First-principles data

Crystal & Symmetry & Functional & D(E) averaged from about 0.4 eV below to about 0.4 eV above EF [states/eV per atom] \\
\hline
PdNi3Si8 & Cmmm & PBE & 0.306 \\